Calculations on AgNi₅ (space group P4/mmm, tetragonal) with GGA-PBEsol yield a frequency of the lowest Γ-point optical mode (negative values denote imaginary frequencies) of 90.36 1/cm. Calculations on AuIn₂LuO₆ (space group P-1, triclinic) with r²SCAN yield an electron effective mass of 1.00 m₀. With TM, we obtain for Ag2TeBr6 (space group R-3) (remark: doubtful) an electron effective mass of 0.90 m₀. Calculations on AuNi₂Pt₃ (space group P4/mmm, tetragonal) with PET-OMat-S (machine-learned potential) yield a mean atomic volume of 14.5 Å³/atom. Calculations on ZnInSn (space group P4/nmm) with rev-vdW-DF2 yield a mean atomic volume of 24.7 Å³/atom. With r²SCAN, we obtain for AgAu₃Ta₄Zr₄ (space group I4mm, tetragonal) (remark: without LO-TO splitting) a highest Γ-point phonon frequency of 197 1/cm. With HISS+SOC, we obtain for 312 MAX phase C₂GeTi₃ (ε_biax = +1.6% in the (0001) plane) an average DOS within approximately ±0.4 eV of the Fermi level of 0.259 states/eV per atom. With PET-OMAD-S+D3(BJ) (machine-learned potential), we obtain for BaCdOS (space group P6₃mc, hexagonal) an elastic stiffness c44 of 25.43 GPa, a Poisson's ratio ν_H in the Hill approximation of 0.335, a polycrystalline P-wave velocity of 4.013 km s⁻¹, a shear sound speed (polycrystalline) of 2.000 km s⁻¹ and a θ_D^el of 236.7 K.